Calculated properties

With r2SCAN + SOC, we obtain for positive charge carriers (holes) in beta-zinc molybdate a Seebeck coefficient S at T = 600 K and doping concentration 1e+18 cm⁻³ of 815 uV/K, a Seebeck coefficient S at T = 600 K and doping concentration 1e+19 cm⁻³ of 617 uV/K, a Seebeck coefficient S at T = 600 K and doping concentration 1e+20 cm⁻³ of 418 uV/K and a Seebeck coefficient S at T = 600 K and doping concentration 1e+21 cm⁻³ of 221 uV/K. Calculations on positive charge carriers (holes) in CaCu4As2 (R-3m, rhombohedral) with HSE06 + SOC yield a Seebeck coefficient S at T = 600 K and doping concentration 1e+18 cm⁻³ of -21 uV/K, a Seebeck coefficient S at T = 600 K and doping concentration 1e+19 cm⁻³ of -21 uV/K, a Seebeck coefficient S at T = 600 K and doping concentration 1e+20 cm⁻³ of -21 uV/K and a Seebeck coefficient S at T = 600 K and doping concentration 1e+21 cm⁻³ of -19 uV/K. With HSE06 + SOC, we obtain for electrons in MgSc2HfN4 (P2/m) a Seebeck coefficient S at T = 600 K and doping concentration 1e+18 cm⁻³ of -477 uV/K, a Seebeck coefficient S at T = 600 K and doping concentration 1e+19 cm⁻³ of -284 uV/K and a Seebeck coefficient S at T = 600 K and doping concentration 1e+20 cm⁻³ of -117 uV/K. Calculations on holes in YScO3 (P63cm) with r2SCAN + SOC yield a Seebeck coefficient S at T = 600 K and doping concentration 1e+18 cm⁻³ of 767 uV/K, a Seebeck coefficient S at T = 600 K and doping concentration 1e+19 cm⁻³ of 569 uV/K, a Seebeck coefficient S at T = 600 K and doping concentration 1e+20 cm⁻³ of 373 uV/K and a Seebeck coefficient S at T = 600 K and doping concentration 1e+21 cm⁻³ of 188 uV/K. Calculations on mobile electrons in HoB4 (holmium tetraboride) (P4/mbm, tetragonal) with r2SCAN + SOC (remark: The undoped crystal's own electrons and holes change the coefficient by 10 μV/K or more up to 10²¹ per cm³ at 300 K, up to 10²¹ at 600 K and up to 10²¹ at 900 K, and the second set's often at heavier doping and lower temperature too. Those values, of which some even have their sign reversed, hang on the overlap, and on giving electrons and holes the same relaxation time. r2SCAN can close a real gap) yield a Seebeck coefficient S at T = 600 K and doping concentration 1e+18 cm⁻³ of 2 uV/K, a Seebeck coefficient S at T = 600 K and doping concentration 1e+19 cm⁻³ of 2 uV/K, a Seebeck coefficient S at T = 600 K and doping concentration 1e+20 cm⁻³ of 1 uV/K and a Seebeck coefficient S at T = 600 K and doping concentration 1e+21 cm⁻³ of -6 uV/K. Calculations on positive charge carriers (holes) in Ba(ClO3)2·H2O (C2/c, monoclinic) with HSE06 + SOC (remark: The holes are so heavy that they may hop rather than move in bands, which the calculation assumes) yield a Seebeck coefficient S at T = 600 K and doping concentration 1e+18 cm⁻³ of 822 uV/K, a Seebeck coefficient S at T = 600 K and doping concentration 1e+19 cm⁻³ of 624 uV/K, a Seebeck coefficient S at T = 600 K and doping concentration 1e+20 cm⁻³ of 425 uV/K and a Seebeck coefficient S at T = 600 K and doping concentration 1e+21 cm⁻³ of 226 uV/K. Calculations on mobile electrons in cubic rubidium lead trichloride with r2SCAN + SOC yield a Seebeck coefficient S at T = 600 K and doping concentration 1e+18 cm⁻³ of -378 uV/K, a Seebeck coefficient S at T = 600 K and doping concentration 1e+19 cm⁻³ of -193 uV/K and a Seebeck coefficient S at T = 600 K and doping concentration 1e+20 cm⁻³ of -71 uV/K. With r2SCAN + SOC, we obtain for electrons in Ca3SnTe4 (P4/mmm) (remark: The undoped crystal's own electrons and holes change the coefficient by 10 μV/K or more up to 10¹⁸ per cm³ at 900 K, and the second set's often at heavier doping and lower temperature too. Those values hang on the gap, and on giving electrons and holes the same relaxation time. r2SCAN usually makes a gap too narrow. HSE06 gives these bands a gap of 0.86 eV) a Seebeck coefficient S at T = 600 K and doping concentration 1e+18 cm⁻³ of -497 uV/K, a Seebeck coefficient S at T = 600 K and doping concentration 1e+19 cm⁻³ of -307 uV/K, a Seebeck coefficient S at T = 600 K and doping concentration 1e+20 cm⁻³ of -154 uV/K and a Seebeck coefficient S at T = 600 K and doping concentration 1e+21 cm⁻³ of -50 uV/K. Calculations on mobile electrons in NaBa3TaO6 (R-3c, rhombohedral) with HSE06 + SOC yield a Seebeck coefficient S at T = 600 K and doping concentration 1e+18 cm⁻³ of -678 uV/K, a Seebeck coefficient S at T = 600 K and doping concentration 1e+19 cm⁻³ of -480 uV/K, a Seebeck coefficient S at T = 600 K and doping concentration 1e+20 cm⁻³ of -284 uV/K and a Seebeck coefficient S at T = 600 K and doping concentration 1e+21 cm⁻³ of -101 uV/K. With r2SCAN + SOC, we obtain for positive charge carriers (holes) in Ba3Nb6Si4O26 (P-62m, hexagonal) (remark: The holes are so heavy that they may hop rather than move in bands, which the calculation assumes) a Seebeck coefficient S at T = 600 K and doping concentration 1e+18 cm⁻³ of 811 uV/K, a Seebeck coefficient S at T = 600 K and doping concentration 1e+19 cm⁻³ of 613 uV/K, a Seebeck coefficient S at T = 600 K and doping concentration 1e+20 cm⁻³ of 414 uV/K and a Seebeck coefficient S at T = 600 K and doping concentration 1e+21 cm⁻³ of 210 uV/K. With r2SCAN + SOC, we obtain for mobile electrons in CuPN2 (I-42d, tetragonal) a Seebeck coefficient S at T = 600 K and doping concentration 1e+18 cm⁻³ of -476 uV/K, a Seebeck coefficient S at T = 600 K and doping concentration 1e+19 cm⁻³ of -281 uV/K and a Seebeck coefficient S at T = 600 K and doping concentration 1e+20 cm⁻³ of -119 uV/K. Calculations on positive charge carriers (holes) in orthorhombic silver aluminate with HSE06 + SOC yield a Seebeck coefficient S at T = 600 K and doping concentration 1e+18 cm⁻³ of 793 uV/K, a Seebeck coefficient S at T = 600 K and doping concentration 1e+19 cm⁻³ of 595 uV/K, a Seebeck coefficient S at T = 600 K and doping concentration 1e+20 cm⁻³ of 398 uV/K and a Seebeck coefficient S at T = 600 K and doping concentration 1e+21 cm⁻³ of 210 uV/K. With HSE06 + SOC, we obtain for positive charge carriers (holes) in ordered Sn0.75Ge0.25O2 (Immm, orthorhombic) a Seebeck coefficient S at T = 600 K and doping concentration 1e+18 cm⁻³ of 638 uV/K, a Seebeck coefficient S at T = 600 K and doping concentration 1e+19 cm⁻³ of 440 uV/K, a Seebeck coefficient S at T = 600 K and doping concentration 1e+20 cm⁻³ of 248 uV/K and a Seebeck coefficient S at T = 600 K and doping concentration 1e+21 cm⁻³ of 96 uV/K. With HSE06 + SOC, we obtain for mobile electrons in CaAl2As2O7 (R32, rhombohedral) a Seebeck coefficient S at T = 600 K and doping concentration 1e+18 cm⁻³ of -703 uV/K, a Seebeck coefficient S at T = 600 K and doping concentration 1e+19 cm⁻³ of -505 uV/K, a Seebeck coefficient S at T = 600 K and doping concentration 1e+20 cm⁻³ of -306 uV/K and a Seebeck coefficient S at T = 600 K and doping concentration 1e+21 cm⁻³ of -112 uV/K. Calculations on electrons in HfZrO4 (P21) with HSE06 + SOC yield a Seebeck coefficient S at T = 600 K and doping concentration 1e+18 cm⁻³ of -803 uV/K, a Seebeck coefficient S at T = 600 K and doping concentration 1e+19 cm⁻³ of -605 uV/K, a Seebeck coefficient S at T = 600 K and doping concentration 1e+20 cm⁻³ of -407 uV/K and a Seebeck coefficient S at T = 600 K and doping concentration 1e+21 cm⁻³ of -215 uV/K. Calculations on positive charge carriers (holes) in ZnAl10O16 (R3m, rhombohedral) with r2SCAN + SOC (remark: The holes are so heavy that they may hop rather than move in bands, which the calculation assumes) yield a Seebeck coefficient S at T = 600 K and doping concentration 1e+18 cm⁻³ of 811 uV/K, a Seebeck coefficient S at T = 600 K and doping concentration 1e+19 cm⁻³ of 613 uV/K, a Seebeck coefficient S at T = 600 K and doping concentration 1e+20 cm⁻³ of 414 uV/K and a Seebeck coefficient S at T = 600 K and doping concentration 1e+21 cm⁻³ of 215 uV/K. Calculations on positive charge carriers (holes) in Ba3ThSe7 (Imm2, orthorhombic) with r2SCAN + SOC (remark: The undoped crystal's own electrons and holes change the coefficient by 10 μV/K or more up to 10¹⁹ per cm³ at 900 K, and the second set's often at heavier doping and lower temperature too. Those values hang on the gap, and on giving electrons and holes the same relaxation time. r2SCAN usually makes a gap too narrow. HSE06 gives these bands a gap of 1.72 eV) yield a Seebeck coefficient S at T = 600 K and doping concentration 1e+18 cm⁻³ of 710 uV/K, a Seebeck coefficient S at T = 600 K and doping concentration 1e+19 cm⁻³ of 512 uV/K, a Seebeck coefficient S at T = 600 K and doping concentration 1e+20 cm⁻³ of 316 uV/K and a Seebeck coefficient S at T = 600 K and doping concentration 1e+21 cm⁻³ of 129 uV/K. Calculations on mobile electrons in Ba3Ge6O9N4 (P3, trigonal) with HSE06 + SOC yield a Seebeck coefficient S at T = 600 K and doping concentration 1e+18 cm⁻³ of -464 uV/K, a Seebeck coefficient S at T = 600 K and doping concentration 1e+19 cm⁻³ of -270 uV/K and a Seebeck coefficient S at T = 600 K and doping concentration 1e+20 cm⁻³ of -105 uV/K. With r2SCAN + SOC, we obtain for positive charge carriers (holes) in Bi2OSe2 (Cmc2_1, orthorhombic) (remark: The undoped crystal's own electrons and holes change the coefficient by 10 μV/K or more up to 10¹⁸ per cm³ at 600 K and up to 10¹⁹ at 900 K, and the second set's often at heavier doping and lower temperature too. Those values, of which some even have their sign reversed, hang on the gap, and on giving electrons and holes the same relaxation time. r2SCAN usually makes a gap too narrow. HSE06 gives these bands a gap of 0.79 eV) a Seebeck coefficient S at T = 600 K and doping concentration 1e+18 cm⁻³ of 568 uV/K, a Seebeck coefficient S at T = 600 K and doping concentration 1e+19 cm⁻³ of 394 uV/K, a Seebeck coefficient S at T = 600 K and doping concentration 1e+20 cm⁻³ of 211 uV/K and a Seebeck coefficient S at T = 600 K and doping concentration 1e+21 cm⁻³ of 92 uV/K. With HSE06 + SOC, we obtain for mobile electrons in Y3ScO6 (R-3, rhombohedral) a Seebeck coefficient S at T = 600 K and doping concentration 1e+18 cm⁻³ of -506 uV/K, a Seebeck coefficient S at T = 600 K and doping concentration 1e+19 cm⁻³ of -311 uV/K, a Seebeck coefficient S at T = 600 K and doping concentration 1e+20 cm⁻³ of -140 uV/K and a Seebeck coefficient S at T = 600 K and doping concentration 1e+21 cm⁻³ of -80 uV/K. With DFT-HSE06, we obtain for mobile electrons in DyVO4 (dysprosium vanadate) (I4_1/amd, tetragonal) a Seebeck coefficient S at T = 600 K and doping concentration 1e+18 cm⁻³ of -598 uV/K, a Seebeck coefficient S at T = 600 K and doping concentration 1e+19 cm⁻³ of -400 uV/K, a Seebeck coefficient S at T = 600 K and doping concentration 1e+20 cm⁻³ of -210 uV/K and a Seebeck coefficient S at T = 600 K and doping concentration 1e+21 cm⁻³ of -69 uV/K. Calculations on mobile electrons in orthorhombic magnesium germanium nitride (Pna2_1, orthorhombic) with HSE06 + SOC yield a Seebeck coefficient S at T = 600 K and doping concentration 1e+18 cm⁻³ of -413 uV/K, a Seebeck coefficient S at T = 600 K and doping concentration 1e+19 cm⁻³ of -222 uV/K and a Seebeck coefficient S at T = 600 K and doping concentration 1e+20 cm⁻³ of -75 uV/K. With r2SCAN + SOC, we obtain for positive charge carriers (holes) in LiMo2O5(AsO4) (Pmmn, orthorhombic) a Seebeck coefficient S at T = 600 K and doping concentration 1e+18 cm⁻³ of 773 uV/K, a Seebeck coefficient S at T = 600 K and doping concentration 1e+19 cm⁻³ of 575 uV/K, a Seebeck coefficient S at T = 600 K and doping concentration 1e+20 cm⁻³ of 376 uV/K and a Seebeck coefficient S at T = 600 K and doping concentration 1e+21 cm⁻³ of 183 uV/K. With HSE06 + SOC, we obtain for holes in AgBiF4 (P4/mmm) (remark: The holes are so heavy that they may hop rather than move in bands, which the calculation assumes) a Seebeck coefficient S at T = 600 K and doping concentration 1e+18 cm⁻³ of 874 uV/K, a Seebeck coefficient S at T = 600 K and doping concentration 1e+19 cm⁻³ of 676 uV/K, a Seebeck coefficient S at T = 600 K and doping concentration 1e+20 cm⁻³ of 478 uV/K and a Seebeck coefficient S at T = 600 K and doping concentration 1e+21 cm⁻³ of 280 uV/K. With HSE06 + SOC, we obtain for positive charge carriers (holes) in TiSnO3 (P2_1/m, monoclinic) a Seebeck coefficient S at T = 600 K and doping concentration 1e+18 cm⁻³ of 659 uV/K, a Seebeck coefficient S at T = 600 K and doping concentration 1e+19 cm⁻³ of 461 uV/K, a Seebeck coefficient S at T = 600 K and doping concentration 1e+20 cm⁻³ of 266 uV/K and a Seebeck coefficient S at T = 600 K and doping concentration 1e+21 cm⁻³ of 99 uV/K. With r2SCAN + SOC, we obtain for positive charge carriers (holes) in Cs2LiVS4 (Fddd, orthorhombic) a Seebeck coefficient S at T = 600 K and doping concentration 1e+18 cm⁻³ of 725 uV/K, a Seebeck coefficient S at T = 600 K and doping concentration 1e+19 cm⁻³ of 526 uV/K, a Seebeck coefficient S at T = 600 K and doping concentration 1e+20 cm⁻³ of 329 uV/K and a Seebeck coefficient S at T = 600 K and doping concentration 1e+21 cm⁻³ of 142 uV/K. With r2SCAN + SOC, we obtain for holes in Cu2CdO4 (I41/amd) (remark: The undoped crystal's own electrons and holes change the coefficient by 10 μV/K or more up to 10¹⁹ per cm³ at 600 K and up to 10²⁰ at 900 K, and the second set's often at heavier doping and lower temperature too. Those values, of which some even have their sign reversed, hang on the gap, and on giving electrons and holes the same relaxation time. r2SCAN usually makes a gap too narrow. HSE06 gives these bands a gap of 2.40 eV) a Seebeck coefficient S at T = 600 K and doping concentration 1e+18 cm⁻³ of 319 uV/K, a Seebeck coefficient S at T = 600 K and doping concentration 1e+19 cm⁻³ of 654 uV/K, a Seebeck coefficient S at T = 600 K and doping concentration 1e+20 cm⁻³ of 466 uV/K and a Seebeck coefficient S at T = 600 K and doping concentration 1e+21 cm⁻³ of 270 uV/K. With HSE06 + SOC, we obtain for positive charge carriers (holes) in rhombohedral boron carbide a Seebeck coefficient S at T = 600 K and doping concentration 1e+18 cm⁻³ of 725 uV/K, a Seebeck coefficient S at T = 600 K and doping concentration 1e+19 cm⁻³ of 527 uV/K, a Seebeck coefficient S at T = 600 K and doping concentration 1e+20 cm⁻³ of 329 uV/K and a Seebeck coefficient S at T = 600 K and doping concentration 1e+21 cm⁻³ of 136 uV/K. With r2SCAN + SOC, we obtain for mobile electrons in Ag2BO2F (Cmcm, orthorhombic) a Seebeck coefficient S at T = 600 K and doping concentration 1e+18 cm⁻³ of -557 uV/K, a Seebeck coefficient S at T = 600 K and doping concentration 1e+19 cm⁻³ of -360 uV/K, a Seebeck coefficient S at T = 600 K and doping concentration 1e+20 cm⁻³ of -174 uV/K and a Seebeck coefficient S at T = 600 K and doping concentration 1e+21 cm⁻³ of -50 uV/K. Calculations on holes in AgCuHgGeS4 (I-4) with r2SCAN + SOC (remark: The undoped crystal's own electrons and holes change the coefficient by 10 μV/K or more up to 10¹⁸ per cm³ at 300 K, up to 10¹⁹ at 600 K and up to 10²⁰ at 900 K, and the second set's often at heavier doping and lower temperature too. Those values, of which some even have their sign reversed, hang on the gap, and on giving electrons and holes the same relaxation time. r2SCAN usually makes a gap too narrow. HSE06 gives these bands a gap of 1.03 eV) yield a Seebeck coefficient S at T = 600 K and doping concentration 1e+18 cm⁻³ of -120 uV/K, a Seebeck coefficient S at T = 600 K and doping concentration 1e+19 cm⁻³ of 338 uV/K, a Seebeck coefficient S at T = 600 K and doping concentration 1e+20 cm⁻³ of 311 uV/K and a Seebeck coefficient S at T = 600 K and doping concentration 1e+21 cm⁻³ of 146 uV/K. Calculations on positive charge carriers (holes) in Li4Pt3Si (R32, rhombohedral) with r2SCAN + SOC (remark: The undoped crystal's own electrons and holes change the coefficient by 10 μV/K or more up to 10²¹ per cm³ at 300 K, up to 10²¹ at 600 K and up to 10²¹ at 900 K, and the second set's often at heavier doping and lower temperature too. Those values hang on the overlap, and on giving electrons and holes the same relaxation time. HSE06 gives these bands no gap) yield a Seebeck coefficient S at T = 600 K and doping concentration 1e+18 cm⁻³ of 2 uV/K, a Seebeck coefficient S at T = 600 K and doping concentration 1e+19 cm⁻³ of 2 uV/K, a Seebeck coefficient S at T = 600 K and doping concentration 1e+20 cm⁻³ of 2 uV/K and a Seebeck coefficient S at T = 600 K and doping concentration 1e+21 cm⁻³ of 4 uV/K. With HSE06 + SOC, we obtain for mobile electrons in Ba2Sr2As2O (I4/mmm, tetragonal) a Seebeck coefficient S at T = 600 K and doping concentration 1e+18 cm⁻³ of -440 uV/K, a Seebeck coefficient S at T = 600 K and doping concentration 1e+19 cm⁻³ of -248 uV/K and a Seebeck coefficient S at T = 600 K and doping concentration 1e+20 cm⁻³ of -93 uV/K.